Simulation summary

formula & space group & theory & magnetization M [μ_B/atom] \\
\hline
Na$_{2}$Nb$_{2}$O$_{8}$SrTa$_{2}$ & Amm2 & DFT-HSE06 & 0.00 \\
Cs2W3Mo3Te6 & P-6 & r2SCAN+rVV10 & 0.00 \\